According to BEEF-vdW, a (11-20)-oriented surface of RuAgCu2 (P3m1) (slab thickness = 8.0 Å) (remark: doubtful) has an E_vac − E_F of 4.49 eV.